Simulation summary

Task: estimate the r2SCAN+rVV10//rev-vdW-DF2 result for the reaction Ti(N(CH3)2)3(Cp)* → Ti(N(CH3)2)2(Cp)* + N(CH3)2* on Si-terminated C49-TiSi2(021) (axes a < c < b) (remark: the same calculation in rev-vdW-DF2 missed its lab check).
Answer: Ea from the adsorbed reactant 0.61 eV and apparent activation barrier, referenced to the gas-phase reactant -0.79 eV

Task: estimate the optB88-vdW//rev-vdW-DF2 result for the reaction Ru(EtCp)(dmpd)* → Ru(CH3C(CH)CHC(CH2)CH3)(EtCp)* + H* on Ru(0001) precovered with 1.3 dmpd per nm² (1.59 nm² cell, dmpd: 2,4-dimethylpentadienyl) (remark: the same calculation in rev-vdW-DF2 missed its lab check on clean surfaces' barriers).
Answer: Ea from the adsorbed reactant 0.93 eV

Q: What does RPBE//rev-vdW-DF2 give for the reaction CH3N(CH2)CH3* → CH3N(CH)CH3* + H* on Ir(111)?
A: The Ea from the adsorbed reactant is 0.51 eV.

Task: estimate the RPBE//rev-vdW-DF2 result for the reaction Mo(CH2CHCH2)Cp(CO)2* → MoCp(CO)2* + CH2CHCH2* on Mo(110) precovered with 11.4 H per nm² (simulation cell of 1.75 nm² in the surface plane) (remark: an adsorbed state may be short-lived; the path may rise further; only an estimate, as no saddle converged).
Answer: Ea from the adsorbed reactant 0.27 eV

Q: What does RPBE//rev-vdW-DF2 give for the reaction ScCl* → Sc* + Cl* on Al/Sc-terminated Al3Sc(111) precovered with 13.8 Al per nm² (1.16 nm² cell)?
A: The Ea from the adsorbed reactant is 1.60 eV, the Ea,rev (from separately adsorbed products) is 0.07 eV and the TS energy shift, covered minus clean surface, gas-referenced is 0.71 eV.

Q: What does r2SCAN+rVV10//rev-vdW-DF2 give for the dissociation of adsorbed OSiO into adsorbed SiO and O on Rh(111) (remark: the same calculation in rev-vdW-DF2 missed its lab check; the slab's lower magnetic state isn't used)?
A: The Ea from the adsorbed reactant is 0.76 eV.

Task: estimate the optB88-vdW//rev-vdW-DF2 result for the reaction Al(CH3)F* → Al(CH3)* + F* on Al-terminated Al3Ti(110) (remark: the same calculation in rev-vdW-DF2 missed its lab check).
Answer: Ea from the adsorbed reactant 0.52 eV

Task: estimate the optB88-vdW//rev-vdW-DF2 result for the reaction Mo(OH)* → Mo* + OH* on Si-terminated hexagonal MoSi2(10-11) (remark: the same calculation in rev-vdW-DF2 missed its lab check; the saddle has no imaginary mode on a rigid slab).
Answer: Ea from the adsorbed reactant 0.62 eV

Task: estimate the RPBE//rev-vdW-DF2 result for the surface reaction SiH2I* → SiH2* + I* on the Si-terminated IrSi(011) surface (axes b < a < c).
Answer: Ea from the adsorbed reactant 0.13 eV

Q: What does optB88-vdW//rev-vdW-DF2 give for Cl loss from adsorbed MoO(NH3)Cl3 to give MoO(NH3)Cl2* and Cl* on β-Mo2N(001) with Mo/N termination (remark: the same calculation in rev-vdW-DF2 missed its lab check)?
A: The Ea from the adsorbed reactant is 0.50 eV.

Task: estimate the RPBE//rev-vdW-DF2 result for the reaction WH2(cyclo[CCHCHCHCH])(Cp)* → WH2(Cp)* + cyclo[CCHCHCHCH]* on W(110).
Answer: Ea from the adsorbed reactant 0.99 eV

Task: estimate the rev-vdW-DF2 result for the surface reaction SiClOH_ads → OH_ads + SiCl_ads on tetragonal WSi2(112), Si termination (remark: this method missed its lab check).
Answer: Ea from the adsorbed reactant 0.40 eV